DFT results

Crystal & Symmetry & System & Theory & Formation energy [eV per atom] & experimental value \\
\hline
BAs & P6₃mc & - & r2SCAN+rVV10 & -0.12 & - \\
Yb3Ni7B2 & R-3m & - & r2SCAN & -0.45 & - \\
CsTi2W7Si18N36 & P-6m2 & - & r2SCAN & -1.14 & - \\
Pb₂HfO₆ & P4₂/mnm & - & r2SCAN+rVV10 & -1.93 & - \\
Ca₂AgSi₃ & Fmmm & - & r2SCAN & -0.52 & - \\
HgMnTeO6 & Pna21 & - & r2SCAN & -1.18 & - \\
TiF₄ & I4/mmm & non-spin-polarized & r2SCAN+rVV10 & -3.61 & TiF4 (Pnma): formation enthalpy = -1649.3 kJ/mol (298.15 K) \\
Be₄TiN₄ & P2/c & - & r2SCAN & -1.20 & - \\
KBa₄AuS₄ & I4/mmm & - & r2SCAN & -1.97 & - \\
Y₂Te₂O₇ & P2/c & - & r2SCAN & -2.37 & - \\
ZnGe₂I₆ & P3̄m1 & - & r2SCAN+rVV10 & -0.39 & - \\
Hf₈GeSi₇ & Pm & - & r2SCAN & -0.83 & - \\
GaAlW₃O₁₂ & P2₁3 & - & r2SCAN & -2.39 & - \\
Ru₂AlSi₂ & P4/mmm & - & r2SCAN & -0.67 & - \\
Sc3Ti6C8 & P-31m & - & r2SCAN & -0.83 & - \\
V₃C₂As₂ & P6₃/mmc & - & r2SCAN & -0.38 & - \\